According to PBEsol on r2SCAN+rVV10 geometries, a free-standing brookite TiO₂(001) slab with 3 cation layers (indexing cell: 9.2 × 5.4 × 5.1 Å, adsorbates: none) (remark: not checked against measurements; these methods wrongly put other TiO2 phases below rutile) has an excess energy of the underlying bulk polymorph over bulk rutile (P42/mnm) of -41.9 meV per cation.